Simulation summary

bare Ru(0001), surface Ru atom (bonded to 9 Ru, and to Cl and Al of the adsorbate; level with the adsorbate-free surface's top heavy atom) beside intact adsorbed AlMe2Cl, coverage 0.99 per nm² by RPBE ΔSCF on r2SCAN+rVV10 geometries (remark: its lab check passed, but had no case like this; at best metastable, as a reacted form is lower) -> Fermi-referenced Ru 3d5/2 XPS binding energy calibrated to a single measured peak 279.72 eV, Ru 3d5/2 binding energy shift relative to the substrate peak -0.27 eV